DFT results

* LaAuZn₃ (space group I4mm), using the SrAuZn₃ cell parameters: r²SCAN density of states within about 0.2 eV of the Fermi level 0.684 states/eV per atom, Drude plasma energy (mean over directions) 5.185 eV, Drude plasma energy (in the basal plane) 5.468 eV, Drude plasma energy (along c) 4.565 eV, resistivity times mean free path, ρλ (mean over directions) 10.57 10⁻¹⁶ Ω m², resistivity times mean free path, ρλ (in the basal plane) 9.125 10⁻¹⁶ Ω m²
* Sc2CoAg (space group P4/mmm): r2SCAN+SOC density of states within about 0.2 eV of the Fermi level 0.590 states/eV per atom, largest spin moment on one atom 1.371 μB, largest orbital moment on one atom, in size 0.045 μB
* LuNiSiN (space group P4/nmm): PBEsol density of states within about 0.2 eV of the Fermi level 0.301 states/eV per atom, shear modulus (Hill average) 79.34 GPa, Young's modulus (Hill average) 206.0 GPa, elastic constant C11 210.1 GPa, elastic constant C12 142.7 GPa, elastic constant C13 125.8 GPa
* TaZr2W3C3 (space group P3m1): HSEsol density of states within about 0.2 eV of the Fermi level 0.349 states/eV per atom
* ordered Si₀.₅Ge₀.₁₂₅Sn₀.₃₇₅ (space group Cm), ε_[100] = -3%, uniaxial: PBEsol+SOC density of states within about 0.2 eV of the Fermi level 0.052 states/eV per atom
* ordered GeS₁.₅Te₀.₅ (space group Pm), using the Hf₂S₃Te cell parameters: r²SCAN density of states within about 0.2 eV of the Fermi level 0.207 states/eV per atom
* V₃N (space group P6₃22): MS-B86bl density of states within about 0.2 eV of the Fermi level 1.114 states/eV per atom
* Ba₃InO (space group Pm3̄m): TM density of states within about 0.2 eV of the Fermi level 0.994 states/eV per atom
* Heusler FeCo2Ge (space group Fm-3m), +1.6% uniaxial strain along [111], other dimensions held: LDA density of states within about 0.2 eV of the Fermi level 1.373 states/eV per atom, mean Fermi velocity 1.883 10⁵ m/s, spin polarisation near the Fermi level -69.78 %, largest spin moment on one atom 2.686 μB
* LaNi₂P₂ (space group I4/mmm), at a pressure of 2.5 GPa: r²SCAN density of states within about 0.2 eV of the Fermi level 0.361 states/eV per atom, Drude plasma energy (mean over directions) 4.098 eV, Drude plasma energy (in the basal plane) 3.915 eV, Drude plasma energy (along c) 4.442 eV, resistivity times mean free path, ρλ (mean over directions) 15.20 10⁻¹⁶ Ω m², resistivity times mean free path, ρλ (in the basal plane) 16.87 10⁻¹⁶ Ω m²
* orthorhombic nickel monosilicide (space group Pnma): TPSS (remark: doubtful) density of states within about 0.2 eV of the Fermi level 0.245 states/eV per atom
* RuIr₂Cu (space group P4/mmm): rev-vdW-DF2 density of states within about 0.2 eV of the Fermi level 0.807 states/eV per atom, mean Fermi velocity 4.850 10⁵ m/s